Simulation summary

| Formula | System | Theory | Remark | Result |
|---|---|---|---|---|
| bare diamond(100), with symmetric dimers (2×1) | Si atom (in C2H6ClSi; bonded to 2 C and Cl, and to C of the surface) of reacted SiMe3Cl (split into C2H6ClSi (on C) and CH3 (on C)), coverage 0.99 per nm² | r2SCAN ΔSCF on r2SCAN+rVV10 geometries | its lab check passed, but had no case like this; other products may be lower | core-level Si 2p3/2 binding energy (from the vacuum level of the adsorbate-free surface, calibrated to one measured line) 106.68 eV |
| bare C54-phase TiSi$_{2}$(001) | surface Si atom (bonded to 3 Si and 4 Ti, and to Si of the adsorbate; 0.1 Å above the adsorbate-free surface's top heavy atom) beside reacted SiMeCl3 (split into CH3Cl2Si (on Si and Ti) and Cl (on Ti)), θ = 0.64 nm⁻² | r2SCAN ΔSCF on r2SCAN+rVV10 geometries | its lab check passed, but had no case like this; the thin slab distorts; the surface is metastable, as it has a lower form; other products may be lower | core-level Si 2p3/2 binding energy (from the Fermi level, calibrated to one measured line) 99.39 eV; core-level Si 2p3/2 binding-energy shift (relative to the substrate's own line) 0.42 eV; initial-state part of the Si 2p3/2 shift (relative to the substrate's own line) 0.41 eV; final-state (screening) part of the Si 2p3/2 shift (relative to the substrate's own line) 0.01 eV |